With r2SCAN+U, we obtain for lithium vanadium oxide (Li3VO4) in I-43m a density of 3.38 g/cm³ and an energy above competing phases of 72 meV/atom.
With r2SCAN, we obtain for aluminum fluoride (AlF3) in Pnma a density of 3.52 g/cm³, an energy above competing phases of 273 meV/atom and a cohesive energy of 5.15 eV/atom. Experiment gives AlF3 (R-3c) a density of 3.07 g/cm³ (288 to 298 K) and a cohesive energy of 5.35 eV per atom (heats of formation).
Calculations on TiZnGe in I4/mmm with r2SCAN yield a density of 6.67 g/cm³, an energy above competing phases of 28 meV/atom, a cohesive energy of 3.76 eV/atom and a states at Fermi level of 0.42 per eV per atom.
With r2SCAN+rVV10, we obtain for CsScTe4 in I41/a a density of 4.60 g/cm³, an energy above competing phases of 252 meV/atom and a cohesive energy of 3.26 eV/atom.